DFT results

- CaAgO2 (P4/mmm), on the lattice of SrAgO2: GGA-PBEsol (remark: without LO-TO splitting) highest Γ-point phonon frequency 572 cm^-1
- kesterite copper zinc germanium sulfide, biaxially strained by +3% in the (100) plane, cell otherwise fixed: GGA-PBEsol (remark: without LO-TO splitting) highest Γ-point phonon frequency 331 cm^-1
- rhombohedral Mg<sub>3</sub>Ti<sub>2</sub> (R-3m): r²SCAN (remark: without LO-TO splitting) highest Γ-point phonon frequency 305 cm^-1
- Lu2SiS (R-3m), on the lattice of Sc2SiS: HSE (remark: without LO-TO splitting) highest Γ-point phonon frequency 390 cm^-1
- cubic CrIr<sub>3</sub> (Pm-3m), uniaxial [111] strain of +1%: MACE-MPA-0 (machine-learned potential) (remark: without LO-TO splitting) highest Γ-point phonon frequency 181 cm^-1
- tetragonal BaTiN2 (P4/nmm, No. 129): GGA-PBEsol (remark: without LO-TO splitting) highest Γ-point phonon frequency 786 cm^-1
- rhombohedral Zn<sub>2</sub>Mg<sub>2</sub>SeTe<sub>3</sub> (R3m), uniaxial [11-20] strain of +2%: HSE (remark: without LO-TO splitting) highest Γ-point phonon frequency 288 cm^-1
- tetragonal ScPt<sub>2</sub>Sn (I4/mmm): GGA-PBEsol (remark: without LO-TO splitting) highest Γ-point phonon frequency 217 cm^-1